Calculated properties

Cl$_2$MnO$_2$Sn$_2$ [C2/m, no. 12], spins 120° spiral by DFT-LDA → calculated E$_{gap}$ 0.72 eV
fluorite-type H$_2$Np, +1.6% biaxial strain in the (001) plane by HSE (remark: not the ground state) → calculated E$_{gap}$ 0.00 eV